DFT results

At the r2SCAN meta-GGA level, a substitutional tin impurity at the phosphorus site (Sn$_{P}$) in Be$_{2}$GeSiP$_{4}$ (I-4, No. 82) (sublattice concentration 1/16) shows a substitution energy of 2.51 eV. According to DFT-LDA, a sheet of Hf2S3Se (Pm) (2 layers) has a hole mass (harmonic mean over directions) of 0.211 m_e. At the r²SCAN+rVV10 level, the ScIrO$_{4}$(001) surface (P2$_{1}$/c, No. 14) (7.0 Å slab) shows a surface energy of 1.59 J/m². At the DFT-LDA level, Sc$_{2}$CoNiGa$_{10}$ (P4/mmm, No. 123) shows a density of states within about 0.4 eV of the Fermi level of 0.344 states/eV per atom. At the PET-OMat-S (machine-learned potential) level, a substitutional gallium impurity at the magnesium site (Ga$_{Mg}$) (site 1 of 2) in Mg$_{3}$Pb$_{5}$S$_{8}$ (Amm2, No. 38) (sublattice concentration 1/6) shows a substitution energy of 2.06 eV. According to DFT (PBEsol), the Cd$_{2}$Hg$_{2}$SSe$_{3}$(11-20) surface (P3m1, No. 156) (10.7 Å slab) has an electron affinity of 4.65 eV. According to HISS, a thin film exposing the (110) face of MgSc$_{3}$Ir$_{2}$ (film thickness ~9 Å, plane indexed on the ordered lattice) has a calculated band gap of 0.00 eV. According to rev-vdW-DF2, the RhPtGe$_{2}$(010) surface (Pmn2$_{1}$, No. 31) (11.1 Å slab) has a density of states within about 0.2 eV of the Fermi level of 0.557 states/eV per atom.